DFT results

crystal; system; method; remark; transition level above valence band of amorphous In3GaZn2O8 (+3/+2) [eV]; transition level above valence band of amorphous In3GaZn2O8 (+3/+1) [eV]
interstitial-type In defect near the boundary of non-crystalline HfO2 on non-crystalline In3GaZn2O8; 5.3 Å into the amorphous HfO2 from interface 1, bonded to 6 O at charge +3, bonded to 1 Hf + 4 O at charge +1; r2SCAN; "one site in one model; one charge is only metastable; includes a wider rearrangement of the stack; the defect moves or rebonds away from this site; not converged with the cell's size; its depth differs with its charge; the same calculation in HSE06 missed its lab check"; 1.86; 1.56